Simulation summary

SiN(CH₃)₂ adsorbed on the Mo (111) facet by rev-vdW-DF2 (remark: this method missed its lab check) -> formation energy (against CH4(g), NH3(g), SiH4(g) and H2(g)) -0.98 eV
CH₃C(O)₂CC(CH)O adsorbed on the Ru (10-15) facet by rev-vdW-DF2 (remark: this method missed its lab check) -> formation energy (against CH4(g), H2O(g) and H2(g)) 4.39 eV